Computed values

SrSnSb in P4/nmm / r²SCAN+rVV10 / optical reflectivity R at 450 nm: 34 % / optical reflectivity R at 550 nm: 43 % / optical reflectivity R at 633 nm: 47 % / optical reflectivity R at 650 nm: 48 %
Pd2Ge in I4/mmm / r2SCAN / optical reflectivity R at 450 nm: 43 % / optical reflectivity R at 550 nm: 58 % / optical reflectivity R at 633 nm: 63 % / optical reflectivity R at 650 nm: 64 %
Ag5ZnIn in P4/mmm / r2SCAN / optical reflectivity R at 450 nm: 65 % / optical reflectivity R at 550 nm: 87 % / optical reflectivity R at 633 nm: 88 % / optical reflectivity R at 650 nm: 89 %
MgPd₉Ti₂ in P4/mmm / r2SCAN / optical reflectivity R at 450 nm: 62 % / optical reflectivity R at 550 nm: 63 % / optical reflectivity R at 633 nm: 68 % / optical reflectivity R at 650 nm: 67 %
S₃SeSn₃ in P2₁/m / r²SCAN+rVV10 / optical reflectivity R at 450 nm: 39 % / optical reflectivity R at 550 nm: 36 % / optical reflectivity R at 633 nm: 35 % / optical reflectivity R at 650 nm: 34 %
Cr₄VW₃ in P4/mmm / r2SCAN / optical reflectivity R at 450 nm: 58 % / optical reflectivity R at 550 nm: 59 % / optical reflectivity R at 633 nm: 61 % / optical reflectivity R at 650 nm: 61 %
Al₈AuY₂ in P4/mmm / r2SCAN / optical reflectivity R at 450 nm: 62 % / optical reflectivity R at 550 nm: 57 % / optical reflectivity R at 633 nm: 53 % / optical reflectivity R at 650 nm: 53 %
AuGa₃Mg₃ in C2/m / r2SCAN / optical reflectivity R at 450 nm: 69 % / optical reflectivity R at 550 nm: 65 % / optical reflectivity R at 633 nm: 65 % / optical reflectivity R at 650 nm: 65 %
La4CoBiSb in Cmcm / r²SCAN+rVV10 / optical reflectivity R at 450 nm: 42 % / optical reflectivity R at 550 nm: 41 % / optical reflectivity R at 633 nm: 41 % / optical reflectivity R at 650 nm: 41 %
In₃Rh₂Ti₂ in R3̄m / r2SCAN / optical reflectivity R at 450 nm: 48 % / optical reflectivity R at 550 nm: 46 % / optical reflectivity R at 633 nm: 52 % / optical reflectivity R at 650 nm: 53 %
InLa₃Pt in C2/m / r2SCAN / optical reflectivity R at 450 nm: 50 % / optical reflectivity R at 550 nm: 57 % / optical reflectivity R at 633 nm: 60 % / optical reflectivity R at 650 nm: 60 %
Ge₄La₂Rh₃Ru in P4̄m2 / r2SCAN / optical reflectivity R at 450 nm: 44 % / optical reflectivity R at 550 nm: 45 % / optical reflectivity R at 633 nm: 45 % / optical reflectivity R at 650 nm: 45 %